First-principles data

Compound & System & Functional & Remark & Core-level Ru 3d5/2 binding energy (from the Fermi level, calibrated to one measured line) [eV] & Core-level Ru 3d5/2 binding-energy shift (relative to the substrate's own line) [eV] \\
\hline
Ru(0001) surface with a 1/4 ML p(2×2) oxygen adlayer in hcp hollow sites & surface Ru atom (bonded to 9 Ru, and to Br of the adsorbate; 1.2 Å below the adsorbate-free surface's top heavy atom; one of 2 alike) beside intact adsorbed HfBr4, adsorbed at a surface density of 0.99 × 10¹⁴ per cm² & RPBE ΔSCF on r2SCAN+rVV10 geometries & its lab check passed, but had no case like this; partly dissociated, with a bond stretched by over 18%; a bond of the surface opens & 279.60 & -0.40 \\